In4GaAl3As8 (space group I-4m2, No. 119) / HSE06 hybrid DFT / computed energy band gap 1.21 eV
ScSb2S4Br (space group C2/m, No. 12) / DD-PBE0+SOC / computed energy band gap 1.89 eV